Crystal; Space group; Functional; Formation energy [eV/atom]
CaHfSiO5; C2/c; r2SCAN; -3.47
LiCrNH; P4/mmm; r2SCAN; -0.57